{"compound": "cubic CoAl(100) contact on monoclinic Gd3BiO3(100)", "method": "r2SCAN+rVV10 with HSE06 band edges", "remark": "this method failed a lab check: a barrier's change between two metals on one substrate; 4f levels left out", "Ec − EF at the interface [eV]": 0.908, "EF − Ev at the interface [eV]": -0.287}
{"compound": "pyrite-type PdAs2(100) contact on rhombohedral LaCuO2(01-12)", "method": "r2SCAN+rVV10 with HSE06 band edges", "remark": "this method failed a lab check: a barrier's change between two metals on one substrate", "Ec − EF at the interface [eV]": 1.46, "EF − Ev at the interface [eV]": 2.36}
{"compound": "cubic TiN(100) contact on orthorhombic CaNb2O4(100)", "method": "r2SCAN+rVV10 with HSE06 band edges", "remark": "this method failed a lab check: a barrier's change between two metals on one substrate", "Ec − EF at the interface [eV]": 1.21, "EF − Ev at the interface [eV]": 0.879}
{"compound": "cubic LaSe(100) contact on cubic HfO2(111)", "method": "r2SCAN+rVV10 with HSE06 band edges", "remark": "this method failed a lab check: a barrier's change between two metals on one substrate", "Ec − EF at the interface [eV]": 0.291, "EF − Ev at the interface [eV]": 5.14}
{"compound": "delafossite PtCoO2(0001) contact on InSe(0001) [P-6m2]", "method": "r2SCAN+rVV10 with HSE06 band edges", "remark": "this method failed a lab check: a barrier's change between two metals on one substrate", "Ec − EF at the interface [eV]": 0.204, "EF − Ev at the interface [eV]": 0.898}
{"compound": "TiSe2/MoTe2 monolayer contact", "method": "r2SCAN+rVV10 with HSE06 band edges", "remark": "this method failed a lab check: a barrier's change between two contacts, against spectra", "Ec − EF at the interface [eV]": 1.37, "EF − Ev at the interface [eV]": 0.0108}
{"compound": "CaSi/InAlAs2(110) Schottky contact", "method": "r2SCAN with HSE06 band edges", "remark": "this method failed a lab check: a barrier's change between two contacts on one III–V crystal; this method failed a lab check: a barrier's change between two nitrides or other such compounds on Si or Ge", "Ec − EF at the interface [eV]": -0.347, "EF − Ev at the interface [eV]": 1.71}
{"compound": "Fm-3m Ag(100) on Pnma BeAl2O4(010)", "method": "r2SCAN+rVV10 with HSE06 band edges", "remark": "this method failed a lab check: a barrier's change between two metals on one substrate", "Ec − EF at the interface [eV]": 3.80, "EF − Ev at the interface [eV]": 4.60}
{"compound": "fcc Au(111) contact on rhombohedral CaPtF6(11-20), lattice match 2", "method": "r2SCAN+rVV10 with HSE06 band edges", "remark": "this method failed a lab check: a barrier's change between two metals on one substrate", "Ec − EF at the interface [eV]": 0.976, "EF − Ev at the interface [eV]": 3.67}
{"compound": "P63/mmc Ru(0001) on R-3m NaYS2(0001)", "method": "r2SCAN+rVV10 with HSE06 band edges", "remark": "this method failed a lab check: a barrier's change between two metals on one substrate", "Ec − EF at the interface [eV]": 2.68, "EF − Ev at the interface [eV]": 0.503}
{"compound": "PtGe on BP(110)", "method": "r2SCAN with HSE06 band edges", "remark": "this method failed a lab check: a barrier's change between two contacts on one III–V crystal; this method failed a lab check: a barrier's change between two nitrides or other such compounds on Si or Ge", "Ec − EF at the interface [eV]": 1.35, "EF − Ev at the interface [eV]": 0.593}
{"compound": "P63/mmc AuSn(10-10) on Ibam SiSe2(010), fit 3", "method": "r2SCAN+rVV10 with HSE06 band edges", "remark": "this method failed a lab check: a barrier's change between two metals on one substrate", "Ec − EF at the interface [eV]": 0.481, "EF − Ev at the interface [eV]": 2.18}
{"compound": "fcc Ag(110) contact on cubic Li2Se(110), lattice match 4", "method": "r2SCAN+rVV10 with HSE06 band edges", "remark": "this method failed a lab check: a barrier's change between two metals on one substrate", "Ec − EF at the interface [eV]": 1.39, "EF − Ev at the interface [eV]": 2.28}
{"compound": "bcc Na(110) contact on hexagonal MoS2(0001)", "method": "r2SCAN+rVV10 with HSE06 band edges", "remark": "this method failed a lab check: a barrier's change between two metals on one substrate", "Ec − EF at the interface [eV]": 0.425, "EF − Ev at the interface [eV]": 1.02}
{"compound": "monolayer α-In2Se3 (octahedral In down) on Co(0001)", "method": "r2SCAN+rVV10 with HSE06 band edges", "remark": "the sheet didn't stay whole; this method failed a lab check: a barrier's change between two contacts, against spectra", "Ec − EF at the interface [eV]": -0.272, "EF − Ev at the interface [eV]": 1.81}
{"compound": "ZnO(10−10)–Fe(110) interface", "method": "r2SCAN+rVV10 with HSE06 band edges", "Ec − EF at the interface [eV]": -0.0826}
{"compound": "cubic LaS(100) contact on hexagonal BN(0001)", "method": "r2SCAN+rVV10 with HSE06 band edges", "remark": "this method failed a lab check: a barrier's change between two metals on one substrate", "Ec − EF at the interface [eV]": 0.687, "EF − Ev at the interface [eV]": 4.83}
{"compound": "R-3c LaCuO3(01-12) on P42/mbc PdSe(001)", "method": "r2SCAN+rVV10 with HSE06 band edges", "remark": "this method failed a lab check: a barrier's change between two metals on one substrate", "Ec − EF at the interface [eV]": 0.409, "EF − Ev at the interface [eV]": 0.499}
{"compound": "amorphous Zr0.6Y0.4O1.8 on 4H-SiC", "method": "r2SCAN with hybrid band edges", "remark": "a learned potential made the glass; this method failed a lab check: barrier for electrons", "CBM of Zr0.6Y0.4O1.8 relative to 4H-SiC [eV]": 0.368}
{"compound": "Pm-3m HfRu(110) on P-3m1 HfS2(0001)", "method": "r2SCAN+rVV10 with HSE06 band edges", "remark": "this method failed a lab check: a barrier's change between two metals on one substrate", "Ec − EF at the interface [eV]": 0.220, "EF − Ev at the interface [eV]": 1.63}
{"compound": "Y(10-10)/WS2 monolayer contact", "method": "r2SCAN+rVV10 with HSE06 band edges", "remark": "this method failed a lab check: a barrier's change between two contacts, against spectra", "Ec − EF at the interface [eV]": 0.632, "EF − Ev at the interface [eV]": 1.43}
{"compound": "fcc Ni(111) contact on trigonal BaMg2P2(10-11)", "method": "r2SCAN+rVV10 with HSE06 band edges", "remark": "this method failed a lab check: a barrier's change between two metals on one substrate", "Ec − EF at the interface [eV]": 0.156, "EF − Ev at the interface [eV]": 1.60}
{"compound": "β-Ta2N(10-10) contact on α-CdP2(010)", "method": "r2SCAN+rVV10 with HSE06 band edges", "remark": "this method failed a lab check: a barrier's change between two metals on one substrate", "Ec − EF at the interface [eV]": 1.36, "EF − Ev at the interface [eV]": 0.756}
{"compound": "orthorhombic Y3Ge4(001) contact on hexagonal LiO(0001)", "method": "r2SCAN+rVV10 with HSE06 band edges", "remark": "this method failed a lab check: a barrier's change between two metals on one substrate", "Ec − EF at the interface [eV]": 2.23, "EF − Ev at the interface [eV]": 2.13}